Computed values

ordered CaAl0.5In1.5O4 (Pm) / DFT (r2SCAN) (remark: doubtful: the cell and its end members may not have kept one structure) / ΔH_mix relative to CaAl2O4 (P21/m) and CaIn2O4 (P21/m): 36.4 meV atom⁻¹